Computed values

formula & space group & case & method & result \\
\hline
FeMn & P-6m2, No. 187 & - & PBEsol & average DOS within approximately ±0.2 eV of the Fermi level 1.160 states/eV per atom; average v$_F$ 3.491 10⁵ m/s \\
Hf$_2$Mo$_3$N$_8$Ti$_3$ & Pm, No. 6 & - & PBE & average DOS within approximately ±0.4 eV of the Fermi level 0.373 states/eV per atom \\
N$_2$O$_3$Ti$_3$ & Cmc2$_1$, No. 36 & +2.4% biaxial strain in the (001) plane & PBE & computed E$_g$ 1.82 eV \\
MgO & Fm-3m & +0.8% biaxial strain in the (111) plane & rigid-ion Morse (force field) & strain energy E$_s$ 1.284 meV per atom; mean in-plane stress (negative in compression) 2.663 GPa \\
Pd3Ni3Mn2N2 & P4mm & +0.8% uniaxial strain along [001] & PBE & length of lattice vector a 3.995 angstrom; length of lattice vector c 7.974 angstrom; density 8.262 g/cc; average nearest-neighbor distance 2.106 angstrom; minimum distance from N to its nearest neighbors 1.843 angstrom; maximum first-shell N–neighbour separation r$_{max}$ 2.178 angstrom \\
IO$_4$Rb & F-43m, No. 216 & at 6 GPa & PBEsol & computed lowest direct bandgap 1.555 eV \\
LuRe$_6$Sn$_6$ & P6/mmm, No. 191 & +2.4% biaxial strain in the (0001) plane & PBE & average DOS within approximately ±0.4 eV of the Fermi level 0.921 states/eV per atom \\
O$_6$SnSr$_2$Zr & I4/m, No. 87 & - & PBE0@PBE & computed lowest direct bandgap 6.444 eV \\